[rev-vdW-DF2] Ge11Sn3 in R3m: density of states within about 0.4 eV of the Fermi level = 0.071 states/eV per atom
[r2SCAN] GaNi4Pt4 in I4/mmm (remark: doubtful; without LO-TO splitting): top optical phonon = 251 cm⁻¹
[HSE06] (100) Bi3S6Sb surface in Cmc2_1, 10.9 Å thick film: mean distance to the nearest neighbour = 2.524 Å, distance between the film's outermost nuclei = 9.924 Å, shortest distance between two atoms = 2.417 Å
[PET-MAD-S 1.6 (machine-learned potential)] AlTi2W in P4/mmm: bulk modulus = 140 GPa
[BEEF-vdW] ordered Zr6Al0.5Ga0.5O in R-3: volume = 19.9 Å³ per atom
[r2SCAN] B2 CoGa in Pm-3m, Ca substituting for Ga, 12.5% Ca: density of states within about 0.4 eV of the Fermi level = 0.467 states/eV per atom
[PBEsol] CKNS, film, in (010) orientation,, ~13 Å thick: lattice constant a = 6.660 Å, lattice constant b = 7.494 Å, mean distance to the nearest neighbour = 1.713 Å, height between the outermost atoms = 11.97 Å
[MS-B86bl] ordered ZrSe1.5Te0.5, neutral selenium on the tellurium site (Se_Te) in a sheet, 36-atom cell, chemical potentials of the pure elements (remark: doubtful: it includes the strain energy of another functional's geometry): defect formation energy = -0.66 eV
[LDA] Sc2Cu2In in P4/mbm, (100) surface, 14.3 Å film: density of states within about 0.2 eV of the Fermi level = 0.894 states/eV per atom
[HISS] AgPt2Se4 in I4_1/amd, antimony-for-platinum substitution (Sb_Pt), 1 out of 8: density of states within about 0.4 eV of the Fermi level = 0.335 states/eV per atom
[PBEsol] B2CsO6Ta in Pmn2_1, phosphorus-for-oxygen substitution (P_O) (site 1 of 4), 1 out of 24 (remark: doubtful): calculated widest gap near the Fermi level = 1.344 eV
[PBEsol] Hf3TiS4Se4, sheet: ionization potential = 5.60 eV
[TM] BiInMn2O6 in R3, iron-for-manganese substitution (Fe_Mn) (site 1 of 2), 1 out of 8: calculated gap between filled and empty levels = 0.000 eV
[HSE06] ordered In0.125Ga0.375Al0.5P in R3m: calculated widest gap near the Fermi level = 1.879 eV, calculated gap between filled and empty levels = 1.879 eV
[HSE06] ordered Ga0.5Al0.5As0.25Sb0.75 in P1, neutral aluminum vacancy defect (Vac_Al) (next to 2 As and 2 Sb), cell size N_atoms = 32: calculated widest gap near the Fermi level = 1.104 eV, calculated gap between filled and empty levels = 0.000 eV
[HSE06] (100) Ag2AuIn2Pd2 surface in C2/m, 13.7 Å thick film: density of states within about 0.2 eV of the Fermi level = 0.272 states/eV per atom
[r2SCAN] S6Sn3Te2Ti in P3m1, neutral tellurium self-interstitial (Te_i), 36-atom cell, chemical potentials of the pure elements (remark: doubtful: it includes the strain energy of another functional's geometry): defect formation energy = 2.16 eV
[PBEsol] Zn5Hg3Se4Te4 in Cm: energy of formation = -0.35 eV per atom
[r2SCAN] (001) AgCu8Pt3 surface in C2/m, 6.4 Å thick film (remark: doubtful): density of states within about 0.2 eV of the Fermi level = 0.326 states/eV per atom
[PET-OMAD-S (machine-learned potential)] C5Nb2Ti3 in C2/m: energy of formation = -0.85 eV per atom
[PBEsol] (001) Ca3InN3 surface in Cmcm, 10.0 Å thick film: calculated smallest direct gap = 0.349 eV
[OFR2] MgRhZnZr in F-43m, tin-for-magnesium substitution (Sn_Mg), 1 out of 8: density of states within about 0.4 eV of the Fermi level = 0.590 states/eV per atom
[PBEsol] ordered In0.5Al0.5As0.25Sb0.75 in P1, neutral arsenic on the antimony site (As_Sb) (next to 3 Al and 1 In), 32-atom cell, chemical potentials of the pure elements: defect formation energy = -0.41 eV
[r2SCAN+rVV10] HgSe3Zn2 in P3m1, iron-for-zinc substitution (Fe_Zn) (site 4 of 4), 1 out of 12 (remark: doubtful: the moment doesn't fit the electron count, so bands are partly filled on this k-mesh): net spin moment of the cell = 4.221 μB, largest spin moment on one atom = 3.491 μB